Calculated properties

Compound; Space group; System; Functional; Remark; Result; experiment
Ba2LaFeO6; Fm-3m; -; DFT (PBE); doubtful; hole mass (harmonic mean over directions) 1.702 m_e; -
TaScBa2O6; Amm2; +1% uniaxial strain along [010]; DFT (PBE); doubtful; hole mass (harmonic mean over directions) 1.633 m_e; -
ordered Mg0.2Cd0.8Se0.6Te0.4; R3m; -; PW91; -; hole mass (harmonic mean over directions) 0.211 m_e; -
HfSiC2; P3m1; -; DFT-LDA; -; hole mass (harmonic mean over directions) 1.056 m_e; -
CuAu-ordered GaP0.5As0.5; P-4m2; +0.8% biaxial strain in the (001) plane; PBE+D3; -; "hole mass (harmonic mean over directions) 0.118 m_e; energy relative to the unstrained cell 1.066 meV/atom; mean in-plane stress, positive in tension 0.954 GPa"; -
ordered Sn0.5Si0.5O2; P6_3; -; DFT (PBEsol); -; hole mass (harmonic mean over directions) 3.017 m_e; -
γ-WO3; -; -0.8% uniaxial strain along [100]; DFT (PBE); doubtful; hole mass (harmonic mean over directions) 1.712 m_e; -
BiScSr2O6; C2/c; -; DFT (PBEsol); doubtful; hole mass (harmonic mean over directions) 1.538 m_e; -
SiC; P3m1; -; DFT (r2SCAN); -; hole mass (harmonic mean over directions) 0.531 m_e; SiC (6H, P63mc): hole mass 1 m_e (p-type, Hall measurements)
ordered W0.25Mo0.75SSe; Pm; -2% biaxial strain in the (001) plane; DFT (PBE); -; hole mass (harmonic mean over directions) 1.064 m_e; -
ZnSn3O4; Amm2; -; PBE+D3(BJ); -; hole mass (harmonic mean over directions) 0.782 m_e; -
smithsonite (ZnCO3); -; +3% biaxial strain in the (10-10) plane, other dimensions held; DFT (PBEsol); -; "hole mass (harmonic mean over directions) 1.642 m_e; energy relative to the unstrained cell 11.80 meV/atom; mean in-plane stress, positive in tension 7.030 GPa"; -
H4SnN2F2; C2/m; +2.25% shear strain between [001] and [010]; rev-vdW-DF2; doubtful; hole mass (harmonic mean over directions) 1.028 m_e; -
ordered CdSe0.5S0.25Te0.25; Pmm2; -; DFT (PBE); doubtful; hole mass (harmonic mean over directions) 0.141 m_e; -
Ge2CO6; C222; at 7.5 GPa; DFT (r2SCAN); doubtful; hole mass (harmonic mean over directions) 2.645 m_e; -
Sn2SiGe7C10; C2; -; DFT (r2SCAN); -; hole mass (harmonic mean over directions) 0.351 m_e; -